First-principles data

Sr2SiO4 (Fddd), (010) surface, 7.6 Å film by r2SCAN → electron affinity (EA) 2.40 eV
VTaC2(100) (C2/m), thickness t = 12.9 Å by r2SCAN → average nearest-neighbor distance ⟨d_NN⟩ 2.079 Å, extent of the slab's atomic coordinates along the surface normal 10.96 Å, minimum distance between any two atoms 1.942 Å
Co4Pt3Pd (P4/mmm), Fe incorporated on the Pt sublattice (site 2 of 2), with 8.33% iron by PBEsol → average DOS within approximately ±0.4 eV of the Fermi level 1.146 states/eV per atom, spin polarization near the Fermi level -57.54 %, total spin magnetic moment of the cell 37.92 μB, largest local magnetic moment (spin contribution) 2.777 μB
Pb8S5Se3 (P-1), neutral Pb antisite on the Se site (site 2 of 2), 32-atom cell, chemical potentials of the pure elements by r2SCAN (remark: doubtful) → formation energy 3.14 eV